Computed values

When the (11-20) surface plane of rhombohedral B2PSb (space group R3m) (t_film = 10.4 Å) is calculated with HSE06, the calculated band gap is 0.7 eV.
We ran r2SCAN on neutral Va_Ag (12-fold site) in trigonal Sc3Ag4Ge2 (space group P31m) (27-atom supercell, referenced to the pure elements) and found that its formation energy is 0.4 eV.
We ran PET-OMat-S (machine-learned potential) on monoclinic Na3VBr6 (space group C2) and found that its lowest optical phonon at the zone centre (negative if imaginary) is 39.63 cm⁻¹.
When the (100) surface of B11 TiAu (space group P4/nmm) (8.3 Å film) is calculated with PET-OMat-S (machine-learned potential), the surface energy is 1.7 J/m².
When Y_Ca in cubic Ca6VO8 (space group Fm-3m) (sublattice concentration 1/12) is calculated with rev-vdW-DF2+U, the spin polarisation near the Fermi level is 100 %, the net spin moment of the cell is 3.001 μB and the largest spin moment on one atom is 1.444 μB.
We ran r2SCAN on Sb_Sn (next to 11 Ag and 1 Sn) in monoclinic Ag8Sn3 (space group C2/m) (sublattice concentration 1/9) and found that its density of states within about 0.4 eV of the Fermi level is 0.295 states/eV per atom.
When the (1 0 0) surface plane of K2NiF4-type C2S (t_film = 7.1 Å) is calculated with r2SCAN+D3(BJ), the surface energy is 1.6 J/m².
We ran PET-OMat-S (machine-learned potential) on orthorhombic InFeGa (space group Cmcm) and found that its volume is 18 Å³ per atom.
We ran HSE06 on the (10-11) surface plane of trigonal Zr10Ga6N (space group P-31m) (t_film = 8.7 Å) and found that its work function is 3.4 eV.
When EuMg2H6 (space group P4/mmm) is calculated with r2SCANh, the calculated widest gap near the Fermi level is 1.002 eV, the calculated gap between filled and empty levels is 1.002 eV and the largest spin moment on one atom is 6.829 μB.
We ran HSE06 on Zr_Ti (site 3 of 3) in trigonal HfTi3Al2C2 (space group P3m1) (sublattice concentration 1/12) and found that its substitution energy is 0.3 eV.
When the (1 1 0) surface plane of tetragonal NiCuAl (space group I4mm) (t_film = 6.2 Å) is calculated with PBEsol, the work function is 4.8 eV.